* Pb2Zr3O8 (lead zirconium oxide) (C2/m, monoclinic), +0.5% isotropic strain within the (010) plane: r²SCAN elastic strain energy 0.196 meV per atom, mean in-plane stress σ∥ (positive = tensile) 0.619 GPa
* TlAlPo2 (I4/mcm), +4.5% biaxial strain in the (001) plane, other dimensions held: PET-MAD-S 1.6 (machine-learned potential) elastic strain energy 19.11 meV per atom, mean in-plane stress σ∥ (positive = tensile) 1.831 GPa
* Ag15P4S16Cl3 (I-43d, cubic), -1.5% isotropic strain within the (110) plane: r²SCAN (remark: doubtful: the cells may differ in a second way, such as a distortion that only some of them made, so their differences needn't come from the stated change) elastic strain energy 0.065 meV per atom, mean in-plane stress σ∥ (positive = tensile) -0.178 GPa
* In4ZrTe4 (indium zirconium telluride) (P-1, triclinic), -1% strain applied along the [001] axis: PBEsol elastic strain energy 0.411 meV per atom, applied uniaxial stress (σ > 0 for tension) -0.391 GPa
* chalcopyrite silver aluminum sulfide (I-42d, tetragonal), [110], [001] shear strain component = +1.5%: r²SCAN elastic strain energy 0.361 meV per atom, σ_shear 0.358 GPa
* Al-Ni compound AlNi (C2/m, monoclinic), (001) biaxial strain, ε∥ = +3%, ε⊥ = 0: MEAM (force field) (remark: doubtful: it relaxed to a cell whose proportions differ from the given one's by over 8%) elastic strain energy 21.83 meV per atom, mean in-plane stress σ∥ (positive = tensile) 8.283 GPa
* Ge2Si7C (Imm2, orthorhombic), [010], [100] shear strain component = +1.5%: PBEsol elastic strain energy 0.620 meV per atom, σ_shear 0.722 GPa
* Na3PuO4 (sodium plutonium oxide) (Fmmm, orthorhombic), (001) biaxial strain, ε∥ = +3.6%, ε⊥ = 0: PET-OMat-S (machine-learned potential) elastic strain energy 14.65 meV per atom, mean in-plane stress σ∥ (positive = tensile) 4.487 GPa
* Ta2PdS6 (C2/m), +3% biaxial strain in the (100) plane, other dimensions held: r2SCAN+D3(BJ) elastic strain energy 19.38 meV per atom, mean in-plane stress σ∥ (positive = tensile) 5.131 GPa
* Ce-Pt-Zn-Sn compound Ce2Pt4ZnSn3 (P-4m2, tetragonal), -1.5% isotropic strain within the (110) plane: PET-OMat-S (machine-learned potential) elastic strain energy 0.087 meV per atom, mean in-plane stress σ∥ (positive = tensile) -0.114 GPa
* C16H11ClO (P1, triclinic), +2.25% axial strain along [010] at fixed cross-section: PET-OMat-S+D3(BJ) (machine-learned potential) elastic strain energy 0.423 meV per atom, applied uniaxial stress (σ > 0 for tension) 0.443 GPa
* Hf2Pt2S3Se5 (P3m1, trigonal), +1% strain applied along the [1-100] axis: rev-vdW-DF2 elastic strain energy 0.812 meV per atom, applied uniaxial stress (σ > 0 for tension) 1.207 GPa